| Crystal | Symmetry | Theory | Bulk modulus B [GPa] |
|---|---|---|---|
| SrCa2O3 | P-3m1, no. 164 | DFT (r2SCAN) | 108 |
| ZrMoN2 | Pnma, no. 62 | DFT (r2SCAN) | 291 |
| Ti2Ta2NbC5 | C2/m, no. 12 | DFT (r2SCAN) | 304 |
| BaZn(CO3)2 | R-3 | r²SCAN+rVV10 | 83 |